First-principles data

crystal; method; shortest Co-Co distance [Å]; shortest Co-Si distance [Å]; shortest Si-Si distance [Å]
Σ9 (114)[1-10] symmetric tilt grain boundary in fluorite CoSi2; r²SCAN; 2.43; 2.16; 2.32